Computed values

V₃O₇ (trivanadium heptaoxide) [C2/c], (001) face, another cut / r²SCAN (remark: may be polar) / surface energy 1.06 J/m2